r2SCAN ΔSCF on r2SCAN+rVV10 geometries run on pristine bixbyite-type In2O3(111), N atom (bonded to 2 C and Hf, and to In of the surface; one of 2 alike) of intact adsorbed Hf(NMe2)4, θ = 0.56 nm⁻² (remark: not checked against measurements) finished: N 1s XPS chemical shift vs. N bonded to 2 C and one Hf in gaseous tetrakis(dimethylamido)hafnium = 0.75 eV, N 1s BE shift due to initial-state effects, relative to N with bonds to 2 C and Hf in Hf(NMe2)4 vapor = 1.95 eV, final-state (FS) term of the N 1s CLS vs. N coordinated by 2 C and Hf in a free TDMAH molecule = -1.20 eV
PBEsol on HSE06 geometries run on sapphire (Al2O3), carbon dopant on an aluminum site paired with a zinc dopant on an aluminum site, charge +2, spin 1, about C1 symmetry, nucleus: O with 4 Al at 1.86 to 2.03 Å, 2.54 Å from the atom with the most spin finished: ¹⁷O A_iso = -3.51 MHz, A_dip(¹⁷O) (A∥ = A_iso + 2A_dip) = -7.66 MHz, ¹⁷O quadrupole coupling constant = 1.00 MHz, Voronoi spin population of the atom = 0.093 electrons
TASK on r2SCAN geometries run on cubic ZnS (F-43m) with Cl/(Cl+S) = 6.25% (1.6×10²¹ cm⁻³), neutral dopants in a periodic supercell, undoped r2SCAN lattice parameters, without SOC (remark: not checked against measurements) finished: valence-band shift ΔEv relative to the undoped crystal, aligned at the host cores = -0.101 eV, remaining spectral weight at the top of the valence band = 94 %, projection of the VBM state onto Cl = 1.2 %, energy shift of the bottom of the conduction band on doping, with the cores of the host atoms lined up = -0.186 eV, spectral weight retained by the conduction band edge = 99 %, Cl character at the bottom of the conduction band = 2.7 %
TASK on r2SCAN geometries run on α-Ga2O3 (R-3c) with Mo on 1.56% of the Ga sites (6.5×10²⁰ cm⁻³), periodic array of neutral dopants, at the undoped r2SCAN lattice, no spin-orbit coupling (remark: not checked against measurements; one dopant per cell can't show mixed charge states) finished: host-band free-carrier density normalised to the dopant density = 0.00
r2SCAN run on Ga at an Ta site in a-Ta50N32O18, site-averaged (remark: not checked against measurements; a learned potential made the glass; only 2 sites gave a value; sites were chosen for an easy hop of the host's atom) finished: Eb(solute–V_Ta), neighbouring pair, positive for attraction = 0.11 eV, vacancy-mechanism activation energy referenced to Ta self-diffusion, ΔEm − Eb with Eb positive for attraction = -0.96 eV
RPBE on rescaled rev-vdW-DF2 geometries run on iridium replacing one ruthenium atom in the topmost atomic plane of the aluminum/ruthenium-terminated (110) surface of RuAl (remark: the same calculation in rev-vdW-DF2 missed its lab check on pure metals) finished: substitution energy of Ir for Ru relative to bulk Ir and bulk Ru = -0.81 eV, segregation energy ΔE_seg referenced to a like site 4.2 Å beneath the surface (negative values favour this site) = 0.02 eV
r2SCAN ΔSCF on r2SCAN+rVV10 geometries run on clean Pt(111) surface, F atom (in F5W; bonded to W; F-W 1.87 Å) of the adsorbed product of the step WF6 → WF5* + F*, θ = 0.94 nm⁻² (remark: not checked against measurements; the program warned about the relaxation's electronic state; the product may have lower forms; a charge-transfer final state, so the main line may lie higher) finished: F 1s binding energy shift relative to F bonded to W in gas-phase WF6 (work function of the adsorbate-free surface added) = -4.09 eV, electronic relaxation part of the work-function-corrected fluorine 1s XPS shift vs. F attached to W in WF6 vapour (Φ of the adsorbate-free surface added) = -2.67 eV
one-shot HSE06 on r2SCAN+rVV10 orbitals and geometries run on t-HfO2 (001) slab in vacuum (P42/nmc, 6 cation layers), indexed using lattice parameters 3.6, 3.6 and 5.2 Å, applied biaxial strain of +3%, nothing adsorbed (remark: not checked against measurements; it may have no barrier to the lower form; only metastable; the k-mesh can miss a band edge) finished: electron affinity measured from the bulk EC to the mean of the two surface vacuum levels = 2.58 eV